Computed values

Calculations on LaCoCd₅ [P4/mmm] (lattice parameters set to LaCoIn₅ values) with PBEsol (remark: without LO-TO splitting) yield a highest optical phonon frequency at Γ of 190 1/cm.
With r²SCAN, we obtain for CuAgHgSiSeTe3 [P1] (remark: without LO-TO splitting) a highest optical phonon frequency at Γ of 377 1/cm.
Calculations on Cs₃AuBr₂ [I4/mmm] with PBEsol (remark: without LO-TO splitting) yield a highest optical phonon frequency at Γ of 75 1/cm.
With r²SCAN, we obtain for LiCd₂GaS₄ [I4̄2m] (remark: without LO-TO splitting) a highest optical phonon frequency at Γ of 341 1/cm.
With r2SCAN+D3(BJ), we obtain for WTiS₂Se₂ [P6̄m2] (lattice parameters set to WNbS₂Se₂ values) (remark: without LO-TO splitting) a highest optical phonon frequency at Γ of 417 1/cm.
Calculations on Hf2ZrSSe5 [Cm] (+1% biaxial strain in the (001) plane) with MACE-MPA-0+D3(BJ) (machine-learned potential) (remark: without LO-TO splitting) yield a highest optical phonon frequency at Γ of 282 1/cm.
Calculations on Cd₂ZnSSe₂ [P3m1] with PBEsol+D3(BJ) (remark: without LO-TO splitting) yield a highest optical phonon frequency at Γ of 323 1/cm.
With PET-OMAD-S+D3(BJ) (machine-learned potential), we obtain for BaMgPH [P6₃mc] (-1% (0001) biaxial strain) (remark: without LO-TO splitting) a highest optical phonon frequency at Γ of 1157 1/cm.
With HSE06, we obtain for Hg2Mg2S3Se [Pmm2] (on the lattice of Cd2Mg2S3Se) (remark: without LO-TO splitting) a highest optical phonon frequency at Γ of 369 1/cm.
With PBEsol, we obtain for Sr₂RuRhGe₂ [P4̄m2] (remark: without LO-TO splitting) a highest optical phonon frequency at Γ of 254 1/cm.
Calculations on VRu₂Si [P4/mmm] with PET-MAD-S 1.6 (machine-learned potential) (remark: without LO-TO splitting) yield a highest optical phonon frequency at Γ of 402 1/cm.
Calculations on Ta3W2Mo [P3m1] with PET-MAD-S 1.6 (machine-learned potential) (remark: without LO-TO splitting) yield a highest optical phonon frequency at Γ of 197 1/cm.